Calculated properties

Q: What does r²SCAN give for AgTa3O8 (P2_1/c, no. 14)?
A: The formation energy is -2.73 eV per atom.

Q: What does the study of a defect (r2SCAN, against HSE06's band edges) give for a Ni atom occupying a Ti lattice site in tetragonal perovskite BaTiO3?
A: The defect's formation energy in mid-gap, under the growth that favours it is 0.09 eV and the defect's formation energy in mid-gap on its cheapest site, under the growth that favours it is 0.09 eV.

Q: What does RPA, on RPBE's structures give for the (112) surface plane of HfRhCu2 (I4/mmm, no. 139)?
A: The adsorption energy of H in the RPA is -0.55 eV.

Task: estimate the r²SCAN result for Li4MgHg (P2_1/m, no. 11).
Answer: density 3.85 g/cm³, energy above competing phases 13 meV/atom, cohesive energy 1.61 eV/atom and states at Fermi level 0.43 per eV per atom

Q: What does r²SCAN give for the (116) surface plane of Mg4In2N (I4_1/amd, no. 141)?
A: The work function is 3.95 eV.

Q: What does GGA-PBEsol give for HfTaN (P4/nmm, no. 129)?
A: The formation energy is -1.22 eV per atom.

Q: What does HSE give for ZnFeB4C16N16 (P-3m1, no. 164)?
A: The theoretical band gap is 5.00 eV.

Task: estimate the r2SCAN+rVV10 result for GdSbTe3 (R3m, no. 160) (remark: the magnetic order is undecided).
Answer: largest atomic moment 7.04 μB, magnetisation 0.00 T and lead of parallel spins over the best other order -1 meV per magnetic atom

Task: estimate the HSE result for DyZnPO (R-3m) (remark: 4f levels left out).
Answer: theoretical band gap 1.95 eV

Q: What does r2SCANh give for Ca8In16O31Te (R3m, no. 160) (spin-unpolarized)?
A: The volume is 14.4 Å³ per atom.

Task: estimate the r2SCAN+rVV10 result for the (001) surface plane of Ba3Hf2O7 (I4/mmm, no. 139).
Answer: semilocal electron affinity -0.09 eV and semilocal ionisation energy 4.06 eV

Q: What does r2SCAN+rVV10 give for Sr3GaGe3 (Imm2, no. 44)?
A: The bulk modulus is 47 GPa.

Q: What does r2SCAN+rVV10 give for TeO3 (R-3c, no. 167)?
A: The magnetic moment is 0.00 μB per atom.

Task: estimate the BEEF-vdW, on RPBE's structures result for the (001) surface plane of La2Te (I4/mmm, no. 139).
Answer: adsorption energy of H by BEEF-vdW -0.35 eV, adsorption energy of S by BEEF-vdW -2.56 eV and adsorption energy of H less that of S by BEEF-vdW 2.21 eV

Task: estimate the r²SCAN result for the (001) surface plane of Ca2Pd3 (Cmce, no. 64).
Answer: surface energy 1.01 J/m²

Task: estimate the the study of a defect (r2SCAN, against HSE06's band edges) result for an interstitial Cu atom in langasite-type La3Ga5HfO14.
Answer: defect's formation energy in mid-gap, under the growth that favours it 1.73 eV and mid-gap cost of interstitial Cu from its element 1.73 eV

Q: What does r2SCAN with independent particles and HSE06's gap, where absorption reaches 1 per μm give for LiCu2SbS4 (I-42m, no. 121) (gap: HSE06, wavelength: 589, thickness: 500)?
A: The photon energy at which absorption reaches 1 per μm is 1.27 eV.

Q: What does r²SCAN give for the (211) surface plane of Ba3GaO5 (I4/mcm, no. 140) (remark: perhaps lowered by a distortion)?
A: The surface energy is 0.58 J/m².

Q: What does r²SCAN give for the (0001) surface plane of V2C (P-3m1, no. 164)?
A: The surface energy is 2.96 J/m².

Task: estimate the GGA-PBEsol result for FeB-type TiSi (Pnma, no. 62).
Answer: shear modulus 105 GPa and Young's modulus 258 GPa
In the lab, it shows a Young's modulus of 214.84 GPa.

Task: estimate the the study of adsorption in HSE06 (starting from r2SCAN+rVV10's structures) result for the (010) surface of CsSbI4 (C2/c).
Answer: adsorption energy of CO by HSE06 -0.08 eV

Task: estimate the r²SCAN result for Ag16Hg8Ge7RuO32 (P1) (remark: the magnetic order is undecided).
Answer: magnetic moment 0.02 μB per atom

Task: estimate the r2SCAN, against HSE06's band edges result for a Co atom occupying an Al lattice site in Ga7AlAs8 (F-43m, no. 216).
Answer: defect's acceptor level, above the valence-band top 0.21 eV and defect's deepest level, from the nearer band edge 0.21 eV

Task: estimate the GGA-PBEsol result for ZrFeP (Pnma, no. 62).
Answer: shear modulus 131 GPa and Young's modulus 328 GPa